DFT results

Formula & Space group & Case & Functional & Remark & Result \\
\hline
HfNbO4 (hafnium niobium oxide) & R-3m & - & PBEsol & - & average DOS within approximately ±0.2 eV of the Fermi level 0.998 states/eV per atom \\
SnZrSe$_{4}$ & #12 & uniaxial [001] strain of +1% & r2SCAN+D3(BJ) & doubtful & average DOS within approximately ±0.2 eV of the Fermi level 0.161 states/eV per atom \\
MnFePtNi & Pmmm & +3% uniaxial strain along [100], other dimensions held & PBE & - & average DOS within approximately ±0.2 eV of the Fermi level 1.088 states/eV per atom; electron spin polarization in an energy window around E$_{F}$ -45.14 %; maximum spin magnetic moment on a single atom 3.408 μ_B; strain energy 9.021 meV atom⁻¹; uniaxial tensile stress (negative in compression) 7.274 GPa \\
InCu3O2 & R-3m & -1.6% biaxial strain in the (0001) plane & PBEsol & - & average DOS within approximately ±0.2 eV of the Fermi level 0.087 states/eV per atom; strain energy 1.642 meV atom⁻¹; average in-plane stress (σ$_{xx}$ + σ$_{yy}$)/2 (tensile > 0) -0.981 GPa \\
GaInSbAs & #160 & - & PBE & - & average DOS within approximately ±0.2 eV of the Fermi level 0.122 states/eV per atom \\
AgNi$_{4}$Er & #216 & - & PBE & doubtful & average DOS within approximately ±0.2 eV of the Fermi level 2.601 states/eV per atom; electron spin polarization in an energy window around E$_{F}$ -72.11 % \\
hexagonal close-packed iridium & - & - & LDA & - & average DOS within approximately ±0.2 eV of the Fermi level 1.225 states/eV per atom \\
WReSe2Te2 & P3m1 & - & PBEsol & - & average DOS within approximately ±0.2 eV of the Fermi level 0.582 states/eV per atom; electron spin polarization in an energy window around E$_{F}$ 30.81 %; maximum spin magnetic moment on a single atom 0.484 μ_B \\
ZnPtY$_{2}$ & #123 & ε$_{biax}$ = -0.5% in the (001) plane & PBE & - & average DOS within approximately ±0.2 eV of the Fermi level 0.596 states/eV per atom; mean Fermi velocity ⟨v$_{F}$⟩ 4.437 10⁵ m/s; strain energy 0.579 meV atom⁻¹; average in-plane stress (σ$_{xx}$ + σ$_{yy}$)/2 (tensile > 0) -0.689 GPa \\
LiInB2C2 & P-3m1 & - & PBE & - & average DOS within approximately ±0.2 eV of the Fermi level 0.188 states/eV per atom \\
Co$_{2}$IrRu & #12 & uniaxial [010] strain of -0.8% & LDA & - & average DOS within approximately ±0.2 eV of the Fermi level 1.444 states/eV per atom; mean Fermi velocity ⟨v$_{F}$⟩ 3.324 10⁵ m/s; electron spin polarization in an energy window around E$_{F}$ -6.98 %; maximum spin magnetic moment on a single atom 1.219 μ_B \\
Heusler LiAg2In & Fm-3m & - & PBE & - & average DOS within approximately ±0.2 eV of the Fermi level 0.285 states/eV per atom; mean Fermi velocity ⟨v$_{F}$⟩ 12.24 10⁵ m/s; G$_{H}$ 17.78 GPa; aggregate Young's modulus Y (VRH) 48.63 GPa; C11 68.20 GPa; C12 57.53 GPa \\